Simulation summary

We ran r2SCAN+rVV10 on the etch step (*Ge)SiCl3 + HF(g) + H2O(g) → *GeH + H2O(g) + SiCl3F(g) (HF breaking the last Si-Ge back bond, with H2O as the proton's relay) on Ge(111) surface with each topmost Ge atom bonded to one H atom (simulation box with 1.25 nm² in-plane area) and found that its change in the cell's outward dipole (after the step, with any gaseous product gone, from the surface before the step) is 0.19 e Å. When the etch step F2(g) → F (on a further Si) + F (on the site's own Si), with the surface's Ge-Si and Si-Ge parted (the first reaction of F2 near the Si-Si back bond of (*Ge)(*Si)SiF2; once the site has reacted with 1 F2) on F-covered Si0.5Ge0.5(100) surface (2×1, 1 F on each dimer atom) (at a site with one Si that starts bonded to F at 1.59, F at 1.59, Si at 2.34 and Ge at 2.38 Å, 1.22 nm² cell) is calculated with r2SCAN+rVV10 (remark: one random arrangement of the alloy; the saddle may be that of another motion), the change in the cell's outward dipole (at the transition state, from the surface before the step) is 0.04 e Å and the Hirshfeld charge of the reacting Si atom (at the transition state) is 0.34 e.